* Y4MgAuZn2 (space group R-3m): r2SCAN real part of the relative permittivity at 633 nm 2.1, optical dielectric constant (imaginary part, 633 nm) 17
* BaAgZnGa2 (space group I-4m2, no. 119): r2SCAN real part of the relative permittivity at 633 nm -2.7, optical dielectric constant (imaginary part, 633 nm) 17
* Mg8Ir2Au (space group C2/m, no. 12): r2SCAN real part of the relative permittivity at 633 nm -6.5, optical dielectric constant (imaginary part, 633 nm) 17
* MnSbF2 (space group R-3m, no. 166): r2SCAN+U+rVV10 real part of the relative permittivity at 633 nm -0.57, optical dielectric constant (imaginary part, 633 nm) 2.3
* Mg3PdGa12 (space group P4/mmm): r2SCAN real part of the relative permittivity at 633 nm -40, optical dielectric constant (imaginary part, 633 nm) 22
* W2CoRh (space group I4/mmm, no. 139): r2SCAN real part of the relative permittivity at 633 nm -2.8, optical dielectric constant (imaginary part, 633 nm) 38
* NbPt6Zn (space group P4/mmm, no. 123): r2SCAN real part of the relative permittivity at 633 nm 11, optical dielectric constant (imaginary part, 633 nm) 32
* CaY3S4 (space group I4/mmm, no. 139): r2SCAN real part of the relative permittivity at 633 nm -4.9, optical dielectric constant (imaginary part, 633 nm) 1.2
* TaVP4 (space group Cm, no. 8): r2SCAN real part of the relative permittivity at 633 nm 18, optical dielectric constant (imaginary part, 633 nm) 18
* Zr3PdS (space group Cmcm, no. 63): r2SCAN real part of the relative permittivity at 633 nm -5.0, optical dielectric constant (imaginary part, 633 nm) 21
* SnRuSe (space group P21/c, no. 14): r2SCAN real part of the relative permittivity at 633 nm 11, optical dielectric constant (imaginary part, 633 nm) 13
* TaVMo14 (space group Cmmm, no. 65): r2SCAN real part of the relative permittivity at 633 nm -0.71, optical dielectric constant (imaginary part, 633 nm) 30
* TiPt2Zn (space group Pmmn, no. 59): r2SCAN real part of the relative permittivity at 633 nm 2.4, optical dielectric constant (imaginary part, 633 nm) 25
* Au3Bi2Sb2 (space group C2/m, no. 12): r2SCAN+rVV10 real part of the relative permittivity at 633 nm -13, optical dielectric constant (imaginary part, 633 nm) 20
* NbW (space group Cmmm, no. 65): r2SCAN real part of the relative permittivity at 633 nm -3.9, optical dielectric constant (imaginary part, 633 nm) 25
* CaLa5Ag6 (space group Cmmm, no. 65): r2SCAN real part of the relative permittivity at 633 nm -2.2, optical dielectric constant (imaginary part, 633 nm) 11
* Pr3Tl5 (space group Cmcm): r2SCAN real part of the relative permittivity at 633 nm -0.40, optical dielectric constant (imaginary part, 633 nm) 21
* Y2Ru2Al (space group Immm, no. 71): r2SCAN real part of the relative permittivity at 633 nm 1.6, optical dielectric constant (imaginary part, 633 nm) 16
* NiPd2Sn4 (space group C2/m): r2SCAN real part of the relative permittivity at 633 nm -3.1, optical dielectric constant (imaginary part, 633 nm) 24
* TiZn2In (space group P4/mmm, no. 123): r2SCAN real part of the relative permittivity at 633 nm 4.3, optical dielectric constant (imaginary part, 633 nm) 21
* Mg4ZnGa2 (space group Cmcm, no. 63): r2SCAN real part of the relative permittivity at 633 nm -27, optical dielectric constant (imaginary part, 633 nm) 31
* CaNi3Ge2 (space group P63/mmc): r2SCAN real part of the relative permittivity at 633 nm -3.2, optical dielectric constant (imaginary part, 633 nm) 12
* Y3Mg3RhPtCu (space group P-6, no. 174): r2SCAN real part of the relative permittivity at 633 nm -7.4, optical dielectric constant (imaginary part, 633 nm) 18
* TiMoP (space group P-62m, no. 189): r2SCAN real part of the relative permittivity at 633 nm 17, optical dielectric constant (imaginary part, 633 nm) 40